Within HSE06 on r2SCAN geometries, the F-43m InAs host with mercury incorporated at 3.12% of the indium lattice positions (5.6×10²⁰ cm⁻³) (periodically repeated neutral impurity, at the pure host's r2SCAN+rVV10 lattice constants, SOC not included) (remark: not checked against measurements) is found to have a Fermi energy below the valence band edge for jellium doping of the pure host to the same hole density of 0.193 eV.
Within LAK on r2SCAN geometries, the F-43m CdTe host with lithium incorporated at 6.25% of the cadmium lattice positions (9.0×10²⁰ cm⁻³) (periodically repeated neutral impurity, at the pure host's r2SCAN+rVV10 lattice constants, SOC not included) (remark: not checked against measurements) is found to have a Fermi energy below the valence band edge for jellium doping of the pure host to the same hole density of 0.195 eV.
2H-MoS₂:Nb (P63/mmc, [Nb] = 5.8×10²⁰ cm⁻³, 3.12% of Mo sites) (bulk layered compound, periodic impurities in the neutral charge state, lattice vectors from r2SCAN+rVV10 before doping, SOC off) was studied in LAK on r2SCAN+rVV10 geometries (remark: not checked against measurements), where its Fermi energy below the valence band edge for jellium doping of the pure host to the same hole density equals 0.323 eV.
Within DFT-r2SCAN, SiGe (F-43m) with Zn on 3.12% of the Si sites (7.3×10²⁰ cm⁻³) (ordered alloy, periodic array of neutral dopants, at the undoped r2SCAN lattice, no spin-orbit coupling) (remark: not checked against measurements) is found to have a Fermi energy below the valence band edge for jellium doping of the pure host to the same hole density of 0.447 eV.
Within DFT-r2SCAN, Ca-doped GaAs (F-43m, 6.25% of Ga sites substituted, 1.4×10²¹ cm⁻³) (neutral dopants in a periodic supercell, undoped r2SCAN lattice parameters, without SOC) (remark: not checked against measurements) is found to have a penetration of the Fermi level into the valence band of 0.229 eV and a CBM position above EF of 1.214 eV.
the P-4m2 phase of InAlP₂ with zinc substituted for 3.12% of its aluminum atoms (3.4×10²⁰ dopants per cm³) (ordered-alloy model without spin-orbit coupling, periodic arrangement of neutral dopant atoms, undoped bulk r2SCAN cell dimensions) was studied in TASK on r2SCAN geometries (remark: not checked against measurements), where its valence band maximum minus Fermi energy for the pristine crystal with an equal number of holes in the rigid-band picture equals 0.155 eV and its density of states at the Fermi energy for a rigid-band model of the pristine host with equal hole density equals 4.1e+21 per eV per cm³.
Within HSE06 on r2SCAN geometries, Si-doped GaP (F-43m, 6.25% of P sites substituted, 1.5×10²¹ cm⁻³) (neutral dopants in a periodic supercell, undoped r2SCAN lattice parameters, without SOC) (remark: not checked against measurements) is found to have a Fermi energy below the valence band edge for jellium doping of the pure host to the same hole density of 0.346 eV.
GaAlAs2 (P-4m2) with Be on 6.25% of the Ga sites (6.8×10²⁰ cm⁻³) (ordered alloy, periodic array of neutral dopants, at the undoped r2SCAN lattice, no spin-orbit coupling) was studied in HSE06 on r2SCAN geometries (remark: not checked against measurements), where its Fermi energy below the valence band edge for jellium doping of the pure host to the same hole density equals 0.200 eV.
2H-MoTe2 (P63/mmc) with Sb on 2.08% of the Te sites (5.4×10²⁰ cm⁻³) (bulk layered crystal, periodic array of neutral dopants, at the undoped r2SCAN+rVV10 lattice, no spin-orbit coupling) was studied in TASK on r2SCAN+rVV10 geometries (remark: not checked against measurements; the sampled k-points may miss some valleys), where its penetration of the Fermi level into the valence band equals 0.097 eV and its CBM position above EF equals 1.125 eV.
Within LAK on r2SCAN geometries, P-doped ZnTe (F-43m, 6.25% of Te sites substituted, 1.1×10²¹ cm⁻³) (periodically repeated neutral impurity, at the pure host's r2SCAN+rVV10 lattice constants, SOC not included) (remark: not checked against measurements) is found to have a valence band maximum minus Fermi energy for the pristine crystal with an equal number of holes in the rigid-band picture of 0.252 eV and a density of states at the Fermi energy for a rigid-band model of the pristine host with equal hole density of 7e+21 per eV per cm³.
Within TASK on r2SCAN geometries, the F-43m InSb host with mercury incorporated at 3.12% of the indium lattice positions (4.5×10²⁰ cm⁻³) (periodically repeated neutral impurity, at the pure host's r2SCAN+rVV10 lattice constants, SOC not included) (remark: not checked against measurements) is found to have a penetration of the Fermi level into the valence band of 0.202 eV and a CBM position above EF of 0.541 eV.
Within LAK on r2SCAN geometries, substitutionally Si-doped InAlP₂ (P-4m2, 6.25% of P sites, 1.4×10²¹ cm⁻³) (ordered-alloy model without spin-orbit coupling, periodic arrangement of neutral dopant atoms, undoped bulk r2SCAN cell dimensions) (remark: not checked against measurements) is found to have a Fermi energy below the valence band edge for jellium doping of the pure host to the same hole density of 0.279 eV.
Within HSE06 on r2SCAN+rVV10 geometries, arsenic-doped γ-InSe, R3m, with As substituting for 6.25% of the Se atoms (1.1×10²¹ /cm³) (no SOC, bulk layered, periodic neutral dopants at the undoped r2SCAN+rVV10 lattice constants, 3m site beside 3 In, lower half of the layer in z) (remark: not checked against measurements; another form is close in energy, and other methods may prefer it) is found to have a valence band maximum minus Fermi energy for the pristine crystal with an equal number of holes in the rigid-band picture of 0.481 eV and a density of states at the Fermi energy for a rigid-band model of the pristine host with equal hole density of 3.9e+21 per eV per cm³.
the P-4m2 phase of Si₃Ge with boron substituted for 1.04% of its silicon atoms (3.8×10²⁰ dopants per cm³) (ordered alloy, neutral dopants in periodic images, 4 Si neighbours, cell of undoped host at r2SCAN, -42m, no SOC) was studied in TASK on r2SCAN geometries (remark: not checked against measurements; another form is close in energy, and other methods may prefer it), where its valence band maximum minus Fermi energy for the pristine crystal with an equal number of holes in the rigid-band picture equals 0.209 eV and its density of states at the Fermi energy for a rigid-band model of the pristine host with equal hole density equals 3e+21 per eV per cm³.
Within DFT-r2SCAN, CdTe (F-43m) with Cu on 6.25% of the Cd sites (9.0×10²⁰ cm⁻³) (periodic array of neutral dopants, at the undoped r2SCAN+rVV10 lattice, no spin-orbit coupling) (remark: not checked against measurements) is found to have a valence band maximum minus Fermi energy for the pristine crystal with an equal number of holes in the rigid-band picture of 0.198 eV and a density of states at the Fermi energy for a rigid-band model of the pristine host with equal hole density of 7.1e+21 per eV per cm³.
InAlP2 (P-4m2) with Cd on 6.25% of the Al sites (6.8×10²⁰ cm⁻³) (ordered alloy, periodic array of neutral dopants, at the undoped r2SCAN lattice, no spin-orbit coupling) was studied in LAK on r2SCAN geometries (remark: not checked against measurements), where its penetration of the Fermi level into the valence band equals 0.148 eV and its CBM position above EF equals 2.451 eV.
Within DFT-r2SCAN, germanium (space group Fd-3m) substitutionally doped with magnesium to 6.8×10²⁰ atoms/cm³ (1.56 atomic percent) (periodic neutral impurities, r2SCAN lattice of the undoped host, spin-orbit coupling neglected, conduction band minimum taken at the L point) (remark: not checked against measurements) is found to have a Fermi energy below the valence band edge for jellium doping of the pure host to the same hole density of 0.491 eV.
γ-InSe (R3m) with Cd on 3.12% of the In sites (5.3×10²⁰ cm⁻³) (bulk layered crystal, periodic array of neutral dopants, site beside 3 Se and 1 In (in its layer's lower half, along z), at the undoped r2SCAN+rVV10 lattice, site symmetry 3m, no spin-orbit coupling) was studied in TASK on r2SCAN+rVV10 geometries (remark: not checked against measurements; another form is close in energy, and other methods may prefer it), where its valence band maximum minus Fermi energy for the pristine crystal with an equal number of holes in the rigid-band picture equals 0.325 eV and its density of states at the Fermi energy for a rigid-band model of the pristine host with equal hole density equals 2.8e+21 per eV per cm³.
the F-43m CdTe host with phosphorus incorporated at 6.25% of the tellurium lattice positions (9.0×10²⁰ cm⁻³) (periodically repeated neutral impurity, at the pure host's r2SCAN+rVV10 lattice constants, SOC not included) was studied in TASK on r2SCAN geometries (remark: not checked against measurements), where its penetration of the Fermi level into the valence band equals 0.183 eV and its CBM position above EF equals 2.118 eV.
the F-43m AlSb host with zinc incorporated at 1.56% of the aluminum lattice positions (2.7×10²⁰ cm⁻³) (periodically repeated neutral impurity, at the pure host's r2SCAN+rVV10 lattice constants, SOC not included) was studied in DFT-r2SCAN (remark: not checked against measurements), where its valence band maximum minus Fermi energy for the pristine crystal with an equal number of holes in the rigid-band picture equals 0.110 eV and its density of states at the Fermi energy for a rigid-band model of the pristine host with equal hole density equals 3.7e+21 per eV per cm³.
the F-43m InSb host with cadmium incorporated at 6.25% of the indium lattice positions (9.0×10²⁰ cm⁻³) (periodically repeated neutral impurity, at the pure host's r2SCAN+rVV10 lattice constants, SOC not included) was studied in DFT-r2SCAN (remark: not checked against measurements), where its Fermi energy below the valence band edge for jellium doping of the pure host to the same hole density equals 0.305 eV.
2H-MoSe₂:Sb (P63/mmc, [Sb] = 3.2×10²⁰ cm⁻³, 1% of Se sites) (bulk layered compound, periodic impurities in the neutral charge state, lattice vectors from r2SCAN+rVV10 before doping, SOC off) was studied in LAK on r2SCAN+rVV10 geometries (remark: not checked against measurements), where its valence band maximum minus Fermi energy for the pristine crystal with an equal number of holes in the rigid-band picture equals 0.182 eV and its density of states at the Fermi energy for a rigid-band model of the pristine host with equal hole density equals 2.7e+21 per eV per cm³.
Within HSE06 on r2SCAN geometries, Mg-doped GaAlAs₂ (P-4m2, 1.4×10²¹ cm⁻³, 12.5% of Al sites substituted) (ordered-alloy model without spin-orbit coupling, periodic arrangement of neutral dopant atoms, undoped bulk r2SCAN cell dimensions) (remark: not checked against measurements) is found to have a penetration of the Fermi level into the valence band of 0.257 eV and a CBM position above EF of 2.023 eV.
Within TASK on r2SCAN geometries, silicon (space group Fd-3m) substitutionally doped with indium to 3.9×10²⁰ atoms/cm³ (0.781 atomic percent) (neutral dopants in a periodic supercell, undoped r2SCAN lattice parameters, without SOC) (remark: not checked against measurements) is found to have a valence band maximum minus Fermi energy for the pristine crystal with an equal number of holes in the rigid-band picture of 0.187 eV and a density of states at the Fermi energy for a rigid-band model of the pristine host with equal hole density of 3.2e+21 per eV per cm³.
N-doped ZnSe (F-43m, 6.25% of Se sites substituted, 1.4×10²¹ cm⁻³) (neutral dopants in a periodic supercell, undoped r2SCAN lattice parameters, without SOC) was studied in DFT-r2SCAN (remark: not checked against measurements), where its Fermi energy below the valence band edge for jellium doping of the pure host to the same hole density equals 0.223 eV.
2H-MoTe₂:As (P63/mmc, [As] = 2.6×10²⁰ cm⁻³, 1% of Te sites) (bulk layered compound, periodic impurities in the neutral charge state, lattice vectors from r2SCAN+rVV10 before doping, SOC off) was studied in r2SCAN on r2SCAN+rVV10 geometries (remark: not checked against measurements; the sampled k-points may miss some valleys), where its Fermi energy below the valence band edge for jellium doping of the pure host to the same hole density equals 0.096 eV.